| Formula | Space group | Case | Theory | Remark | Result |
|---|---|---|---|---|---|
| diamond cubic Si | Fd-3m | Bi on Si's site next to In on Si's site, charge 0, atom: Si with 3 Si at 2.33 Å and 1 In at 2.49 Å, 2.5 Å from the defect | HSE06 ΔSCF on r2SCAN geometries | such values missed their lab check; one k-point can split like atoms by about 0.3 eV; the frozen core may make Si's shifts 10 to 20% too large | Si 2p BE shift vs. pristine crystal -0.50 eV |
| hexagonal N1 Ta1 | P-62m, no. 189 | migration of the boron interstitial, parallel to [001], the direction of highest diffusivity, in 1 bar B2H6 + 1 bar H2, treated as a dilute solid solution with no compound phases, at equilibrium B replaces one N and pushes it off its site | r2SCAN + harmonic transition-state theory | not checked against measurements; one saddle of the network is mostly a move of host atoms, with an assumed prefactor | log₁₀[Φ/(atoms m⁻¹ s⁻¹)] at 100 °C -60.4; log₁₀[Φ/(atoms m⁻¹ s⁻¹)] at 400 °C -20.9; log₁₀[Φ/(atoms m⁻¹ s⁻¹)] at 800 °C -2.5 |
| bare m-ZrO2(-111) surface | - | one impact of a neutral 25 eV Ar atom, normal incidence, impact line 0.79 Å from an O atom 1.2 Å below the top and 1.61 Å from a Zr atom 1.2 Å below the top, slab at 0 K | r2SCAN molecular dynamics | not checked against measurements; one trajectory, not a mean | KE of reflected Ar 2.44 eV; final-to-initial energy ratio of scattered Ar 9.8 %; angle of emergence of the backscattered Ar from the normal 21 degrees; angle between the incident and final velocities of the scattered Ar 159 degrees |
| monoclinic HfO2 | P2_1/c, no. 14 | complex of indium incorporated on the hafnium sublattice and silicon incorporated on the hafnium sublattice (In_Hf–Si_Hf), charge 0, spin 1/2, about C1 symmetry, nucleus: Si with 5 O at 1.67 to 1.84 Å, part of the defect, 1.73 Å from the atom with the most spin | PBEsol on HSE06 geometries | a lower, rearranged state exists | net spin within the atom's Voronoi cell -0.002 electrons |
| 4H-SiC | P6_3mc, no. 186 | zinc in an interstitial position (Zn_i), 4H structure, charge-neutral | PBEsol (partly with r2SCAN force constants) + T-matrix | not checked against measurements; from a small supercell, whose images affect the defect strongly | minimum resonant phonon-scattering frequency, sharp or broad, from the phase shifts δ(ω) 2.7 THz |
| single C atom adsorbed on Os(0001) | - | - | transition-state theory on r2SCAN+rVV10 | this method missed its lab check on barriers | single-path hopping rate in the most favourable direction at 25 °C 0.0061 s⁻¹; single-path hopping rate in the most favourable direction at 100 °C 7.2 s⁻¹; single-path hopping rate in the most favourable direction at 250 °C 23000 s⁻¹; single-path hopping rate in the most favourable direction at 400 °C 2e+06 s⁻¹ |
| Al1 N1 | - | silver incorporated on the aluminum sublattice (Ag_Al), charge +1, spin 3/2, about C3v symmetry, nucleus: N with 4 Al at 1.88 to 1.89 Å, 4.78 Å from the atom with the most spin, mean of 3 alike | r2SCAN on HSE06 geometries | in a test radical the isotropic part was over 25% off the all-electron value | isotropic hyperfine parameter A_iso of ¹⁴N 0.96 MHz; ¹⁴N anisotropic hyperfine constant b (A∥ = a + 2b) 0.58 MHz |
| bixbyite In2O3 | - | complex of germanium incorporated on the indium sublattice and zinc incorporated on the indium sublattice (Ge_In–Zn_In), charge 0, on the In site with 6 O at 2.18 Å and the In site with 6 O at 2.13 to 2.23 Å, atom: Ge with 6 O at 1.88 to 2.00 Å, part of the defect | r2SCAN ΔSCF | such values missed their lab check | Ge 2p binding energy minus that of germanium substituting for indium in charge state +1 -0.52 eV; Ge 2p initial-state CLS vs. Ge_In (q = +1) -0.52 eV; final-state contribution to the Ge 2p core-level shift relative to Ge on the In site in charge state +1 0.00 eV |
| Q³ α-cristobalite SiO2(101) surface (4.9 SiOH nm⁻²) | - | band of the O-C stretch of CH3 bonded to O (mixed with the Hf-O stretch of O bonded to C and Hf; the higher in wavenumber of 2 such; one mode per cell) at the reacting site after the step O-Hf(OMe)3* + H2S → O-Hf(OMe)2(SH)* + MeOH (earlier: Hf(OMe)4 monomer binds at O-H and loses OMe as MeOH), supercell cross-section 1.6 nm² | DFT-PBEsol | not checked against measurements; the product may have lower forms; rough, from few k-points | IR intensity per cell summed over both in-plane directions 250 km/mol |
| amorphous indium-gallium oxide (2:1 In:Ga) | - | O atom (bonded to 2 In and 2 Ga; 3.18 Å from the defect) at an O vacancy (charge +2; the missing O was bonded to 4 In; nearest metals In at 1.8 Å, In at 2.3 Å, In at 2.5 Å, In at 2.8 Å and Ga at 3.5 Å) | HSE06 on r2SCAN geometries | such values missed their lab check; a learned potential made the glass; includes a lasting rearrangement of the glass | ¹⁷O quadrupolar coupling constant C_Q 3.15 MHz |
| gaseous GeMe2Br | - | name: bromodimethylgermanium | binary-encounter-Bethe (BEB) theory on G0W0 levels//ωB97X-D3(BJ) | not checked against measurements | Maxwellian electron-impact ionization rate coefficient at T_e = 2 eV 6.2e-16 m³/s; Maxwellian electron-impact ionization rate coefficient at T_e = 3 eV 4.4e-15 m³/s; Maxwellian electron-impact ionization rate coefficient at T_e = 5 eV 2.5e-14 m³/s; Maxwellian electron-impact ionization rate coefficient at T_e = 10 eV 1.2e-13 m³/s |
| beta-Ga2O3 | C2/m | Sn on Ga's site next to interstitial H, charge 0, on the Ga site with 6 O at 1.94 to 2.07 Å, atom: Ga with 1 H at 1.70 Å and 4 O at 1.88 to 1.90 Å, 1.7 Å from the defect | r2SCAN ΔSCF | such values missed their lab check, which had only other elements | Ga 2p binding energy shift with respect to the corresponding site in the pristine bulk -0.52 eV; ΔE_B(Ga 2p) relative to the perfect-crystal Ga site average -0.48 eV; Ga 2p BE shift due to initial-state effects, relative to the same lattice site in the pristine bulk -0.37 eV; core-hole screening component of the gallium 2p XPS chemical shift vs. the same crystallographic site in the defect-free crystal -0.15 eV |
| tetragonal Ta | P4_2/mnm, no. 136 | migration of the iron interstitial | PBEsol on r2SCAN geometries | not checked against measurements | dissolution energy of Fe at the rate-limiting saddle point (reference: bulk iron) 2.57 eV |
| In-Ga-Zn oxide (amorphous, 1:1:4 metal atomic ratio) | - | O atom (bonded to 2 Ga and 1 Zn; 3.04 Å from the defect) at an O vacancy with one H 3.4 Å away (charge -1; as H on metal; the missing O was bonded to 1 Ga and 2 Zn; the metals nearest to the vacant site are Zn at 1.6 Å, Zn at 1.7 Å, Zn at 2.1 Å, Zn at 2.2 Å and Zn at 3.3 Å) | LAK on r2SCAN geometries | such values missed their lab check; a learned potential made the glass; it may ionize in a larger cell; metals trap two of the electrons, and in HSE06 such forms are almost never as stable as charge +1; includes a lasting rearrangement of the glass | ¹⁷O quadrupolar coupling constant C_Q 4.17 MHz |
| the reaction IrCl(CO)3* → IrCl(CO)2* + CO* on Al/Ir-terminated IrAl(110) precovered with 7.8 H per nm² | - | 1.02 nm² cell | rev-vdW-DF2 | this method missed its lab check on clean surfaces' barriers; the layer rearranges into a higher form than its reference, and a lower one may exist; further bonds break past the saddle | TS energy vs. gas-phase reactant -2.59 eV; ΔE_a,app (covered − clean), with gas-phase reference states 0.35 eV |
| NiSi2 | Fm-3m | fluorite-type structure, in tension along [100], other stresses relaxed | DFT-PBEsol | past the first instability in r2SCAN | true stress in tension at 70% strain 31.3 GPa |
| cubic Al1 As1 | F-43m, no. 216 | decohesion between adjacent (111) planes, cleavage between adjacent Al and As planes spaced 2.46 Å apart | DFT-r2SCAN | - | traction at a rigid opening displacement of 0.15 Å 9.77 GPa; traction at a rigid opening displacement of 0.3 Å 15.1 GPa; traction at a rigid opening displacement of 0.45 Å 17.6 GPa; traction at a rigid opening displacement of 0.6 Å 18.5 GPa; traction at a rigid opening displacement of 0.65 Å 18.6 GPa; traction at a rigid opening displacement of 0.8 Å 18.2 GPa |
| Al2SiO5 glass | - | reaction Al-O + H2 → Al-H + H-O of one molecule with one Al-O bond, single 1.92 Å bond picked for low TS energy, attacked Al 5-fold coordinated by O, leaving O 3-fold coordinated by Al with its other bonds at 124° and 127° to this one | PBE0-D3(BJ) on r2SCAN+rVV10 geometries | the same calculation in r2SCAN+rVV10 missed its lab check on reaction energies; a learned potential made the glass; the search is unsure in glasses with a metal | energy of the product minus that of the free molecule plus the empty glass 0.38 eV |
| quartz-type GeO2 | - | complex of fluorine incorporated on the oxygen sublattice and fluorine incorporated on the oxygen sublattice (F_O–F_O), charge 0, atom: F with 1 Ge at 1.78 Å, part of the defect | PBEsol ΔSCF on r2SCAN geometries | such values missed their lab check, which had only other elements | F 1s binding energy minus that of fluorine substituting for oxygen in charge state +1 -3.14 eV |
| clean (110)-oriented In0.5Ga0.5As surface | - | Cl atom (bonded to As and In of the surface) of reacted ClF3 (split into Cl (on As and In), F (on Ga), F (on In) and F (on Ga and In)), coverage = 0.69/nm2 | HSE06 ΔSCF on r2SCAN+rVV10 geometries | not checked against measurements; the alloy is an ordered stand-in; other products may be lower | Cl 2p3/2 XPS peak shift in binding energy, referenced to Cl with 3 bonded F neighbours in ClF3 vapour -9.35 eV |
| reaction MoCp(CO)2(NO)* + O* → Mo(cyclo[CCHCHCHCH])(CO)2(NO)* + OH* on Mo(321) precovered with 10.8 O per nm² | - | cell cross-section 1.67 nm^2 | rev-vdW-DF2 | this method missed its lab check on clean surfaces' barriers | activation energy relative to the separately adsorbed reactants 2.75 eV |
| tetragonal polymorph of ZrO2 (P42/nmc) with 6.25% of its cation sites taken by Zn and 6.25% by W | - | fully relaxed, single Zr28Zn2W2O64 SQS | DFT-HSE06 | not checked against measurements; the tetragonal cell is distorted, and is tetragonal only on average | average ion-clamped dielectric constant ε_∞ 4.69 |
| the reaction NH3* → NH2* + H* on Ir(111) precovered with 1.9 CH2CHCH2 per nm² | - | 1.03 nm² cell | harmonic transition-state theory on optB88-vdW//rev-vdW-DF2 | the same calculation in rev-vdW-DF2 missed its lab check on clean surfaces' barriers | 200 °C forward rate constant, log10(k/s⁻¹) 2.0; 300 °C forward rate constant, log10(k/s⁻¹) 3.8; 400 °C forward rate constant, log10(k/s⁻¹) 5.1; log10 of the reverse rate constant in s⁻¹ at 300 °C, per site at unit coverages 5.9 |
| InH2F···AlH2F product complex formed by gas-phase ligand exchange between InHF2 and AlH3 | - | total electron spin 0 | ωB97X-D3(BJ) | - | r(Al–F) for the bond made in the reaction 1.66 angstrom; Mayer bond order for the aluminum–fluorine bond established in the course of the reaction 1.07 |
| In-Ga-Zn oxide (amorphous, 2:3:1 metal atomic ratio) | - | Ga atom (with a share of the trapped electrons; neighbours O at 1.91, 1.92 and 1.93 Å; nearest metal Ga at 2.47 Å; 2.02 Å from the defect) at an O vacancy (charge 0; the missing O was bonded to 2 Ga and 1 Zn; nearest metals Ga at 0.9 Å, Ga at 2.0 Å, Zn at 2.2 Å, Zn at 2.9 Å and Ga at 3.2 Å) | DFT-r2SCAN | such values missed their lab check; a learned potential made the glass; includes a lasting rearrangement of the glass; the sign means little, as η is near 1 | quadrupole interaction constant C_Q of the ⁷¹Ga nucleus 21.8 MHz; EFG tensor asymmetry 0.94 |
| tetragonal BaTiO3 | - | sodium incorporated on the titanium sublattice (Na_Ti) | DD-RSH-CAM | the perfect host is probably unstable at 0 K | (+/3-) defect level above the top of the valence band 1.25 eV; (+/3-) defect level below the bottom of the conduction band 3.07 eV |
| single Bi adatom on bare CoSi2(111), ending in a Si-Co-Si trilayer | - | - | rev-vdW-DF2 | the same calculation in r2SCAN+rVV10 missed its lab check on metal adatoms | adatom adsorption energy, E_ads = E(slab+atom) − E(slab) − E(atom) -3.756 eV |
| (001)-oriented tetragonal P4mm BaTiO3 sandwiched between SrO-terminated SrRuO3(001) (bottom) and Ag(001) (top), with the electrodes shorted | - | 17 cation planes thick, ending in TiO2, cubic perovskite SrRuO3 and fcc Ag strained to fit the film, abrupt single-domain model, polarized away from the top interface, reached by spontaneous reversal from the opposite polarity, at the interface that the polarization points toward | r2SCAN+rVV10 | not checked against measurements | areal density of Ti(film)–Sr(electrode) contacts 25.4 per nm²; shortest distance from a film titanium atom to an electrode strontium atom 3.41 angstrom; mean interfacial bond length between film Ti and electrode Sr 3.41 angstrom; areal density of Ba(film)–Sr(electrode) contacts 6.4 per nm²; shortest distance from a film barium atom to an electrode strontium atom 4.00 angstrom; mean interfacial bond length between film Ba and electrode Sr 4.00 angstrom |
| tetragonal SrTiO3 | - | complex of aluminum incorporated on the titanium sublattice and the oxygen vacancy (Al_Ti–V_O), charge +2, spin 1/2, on the O site with 4 Sr and 2 Ti at a mean 2.49 Å, about C1 symmetry, nucleus: Sr with 11 O at 2.64 to 2.80 Å, 2.67 Å from the atom with the most spin | DD-PBE0 on HSE06 geometries | some of the distortion may be the host's own | C_Q(⁸⁷Sr) -23.5 MHz; net spin within the atom's Voronoi cell -0.004 electrons |
| near-interface V_O, SiO2 on the polar faces of GaN | - | 1.1 Å into the amorphous SiO2 from interface 2, the N face, (000-1), of GaN against SiO2, total charge 0, reaction: Si-Si + HF → Si-F + H-Si | HISS | one path at one site in one model; more than one step, with one saddle converged; not checked against measurements | saddle-point energy relative to the neutral site and HF at infinite separation 1.81 eV |
| aqueous conversion of [Co(SO4)(OH)(H2O)4] (octahedral, singlet, ligand bound by 1 sulfuryl O) to [Co(SO4)(OH)(H2O)3] (octahedral, quintet, ligand bound by 2 sulfuryl O) | - | balanced by liquid water; ligand, in any protonation state: sulfate | LC-ωPBE-D3(BJ)/SMD//B3LYP-D4 with no outer waters | not checked against measurements | standard Gibbs free energy change at 25 °C 8.3 kJ mol⁻¹ |
| In-Ga-Zn oxide (amorphous, 1:4:1 metal atomic ratio) | - | In atom (neighbours O at 2.05, 2.11, 2.12, 2.16 and 2.19 Å; nearest metal Zn at 2.91 Å), melt-quench model no. 8, without defects | LAK ΔSCF on r2SCAN geometries | not checked against measurements; a learned potential made the glass | XPS chemical shift ΔE_b of the In 3d level relative to its mean in the defect-free film -0.38 eV |